Computed values

## pristine Mo(110), surface Mo atom (bonded to 10 Mo, and to N of the adsorbate; 0.1 Å above the adsorbate-free surface's top heavy atom; one of 4 alike) beside the adsorbed product of the step Ti(NMe2)4 → Ti(NMe2)3* + NMe2*, coverage 0.89 per nm²
r2SCAN on r2SCAN+rVV10 geometries results
remark: the product may have lower forms
atoms-in-molecules (AIM) charge on Mo in the ground state: 0.20 e
Bader charge on Mo in the core-hole state, including the charge of the hole: -0.26 e
initial-state Mo 3d5/2 CLS range over like atoms (max − min): 0.06 eV